[rev-vdW-DF2//r2SCAN+rVV10] bare Ru(0001), reaction Ru(PhEt)(Et-chd) → Ru(PhEt)* + Et-chd* (Ru(PhEt)(Et-chd) = (1-ethyl-1,4-cyclohexadiene)(ethylbenzene)ruthenium) at a full inhibitor layer of pyridine (bound by pyridine → pyridine*; 2.5 per nm²), 1.57 nm² cell (remark: not checked against measurements; from a constrained structure, not a true saddle; its electronic state is in doubt; the inhibitors move aside, over an unknown barrier): E_TS − E(separated reactants) = 4.12 eV, E_a from the adsorbed state = 5.03 eV, E_TS(inhibited) − E_TS(uninhibited), each at its best site = 5.79 eV
[DFT (PBEsol)] H-covered Si(001)-2×1, band of the wag of BH2 bonded to two Ge (one mode per cell) at the reacting site after the step BH3(g) + H* → BH2* + H2(g) (at a surface Ge atom next to Ge), 2.4 nm² cell (remark: not checked against measurements; the product may have lower forms; rough, from few k-points): infrared band strength per cell, summed over the two in-plane axes = 37 km/mol
[LC-ωPBE-D3(BJ)/SMD//B3LYP-D4 with no outer waters] aqueous conversion of [ZnCl3(H2O)]⁻ (tetrahedral, singlet) to [ZnCl3(H2O)2]⁻ (trigonal bipyramidal, singlet), balanced by liquid water (remark: not checked against measurements): Gibbs energy change under standard-state conditions at 25 °C = 23.7 kJ mol⁻¹
[DFT-LDA] perovskite BaZrO3, stress-free, space group I4/mcm, pseudocubic axes a ≤ b ≤ c (remark: the same calculation in PBEsol on the r2SCAN+rVV10 structure missed its lab check): ε_∞,aa = 4.91, ε_∞ along b = 4.91, ε^∞_cc = 4.97
[r2SCAN+rVV10] Ti-doped m-Hf0.5Zr0.5O2 (P21/c), 6.25 cat% Ti, clamped to the polar phase's (001) plane at +1% biaxial strain, in its own lowest orientation, one quasi-random Hf15Zr15Ti2O64 cell: effective coordination number (ECN) of O = 3.4, average bond length of O = 2.133 angstrom
[PBE0-D3(BJ)//ωB97X-D3(BJ)] gaseous Fe(CO)3(NCMe), name: (acetonitrile)tricarbonyliron (remark: not checked against measurements): ionisation energy (vertical) = 6.85 eV, vertical first electron affinity = 0.42 eV, AEA = 0.87 eV, vertical detachment energy of the anion = 1.25 eV
[CCSD(T)//ωB97X-D3(BJ)] gaseous EtCpH, name: 1-ethylcyclopentadiene: ionisation energy (vertical) = 8.29 eV, adiabatic ionisation potential (AIP) = 8.05 eV
[HSE06 on r2SCAN+rVV10 geometries] perovskite-type SrTiO3/BaZrO3 superlattice with (001) interfaces, 1 and 1 cation planes in turn, stress-free, space group Pc (remark: not checked against measurements): calculated band-gap energy = 4.26 eV
[PBE0-D3(BJ)//ωB97X-D3(BJ)] dissociation of YFCl2 into YCl2 and F in the gas phase (remark: not checked against measurements): ΔE_diss(0 K) = 6.63 eV
[HSE06 hybrid DFT] an O vacancy with added F near the interface of amorphous SiO2 on amorphous InGaZnO4 (model 2), 6.4 Å into the amorphous InGaZnO4 from interface 2 (remark: one site in one model): net spin moment of the cell at charge +1 = 0.00 μB, nearest-neighbor distance of the F atom, to Zn, charge state +1 = 2.064 angstrom, IAO-based partial atomic charge on F at total charge +1 = -0.55 e
[HSE06 ΔSCF on r2SCAN+rVV10 geometries] amorphous InGaZnO4 with 6.9 OH groups/nm², surface O atom (bonded to Ga, and to Si of the adsorbate; 0.6 Å below the adsorbate-free surface's top heavy atom) beside the adsorbed product of the step O-H* + Si(OEt)4 → O-Si(OEt)3* + EtOH, coverage 0.86 per nm² (remark: its lab check passed, but had no case like this; one small patch, and a learned potential made the glass; the surface is metastable, as it has a lower form; the product may have lower forms): O 1s XPS binding energy referred to the vacuum level of the surface before adsorption and calibrated to a single measured peak = 535.85 eV, O 1s BE shift from the substrate signal = 1.32 eV
[PBEsol + Boltzmann transport with a constant mean free path] TaRuB (No. 51), r2SCAN structure, axes b < c < a (remark: not checked against measurements): [ρ(B) − ρ(0)]/ρ(0) (orbital, B ⊥ J, mean of three axes, Bλ = 100 T nm) = 2.1 %, [ρ(B) − ρ(0)]/ρ(0) (orbital, B ⊥ J, mean of three axes, Bλ = 1000 T nm) = 58 %, ordinary (orbital) longitudinal magnetoresistance averaged over three axes at a field–mean-free-path product of 100 T nm = 0.81 %, ordinary (orbital) longitudinal magnetoresistance averaged over three axes at a field–mean-free-path product of 1000 T nm = 12 %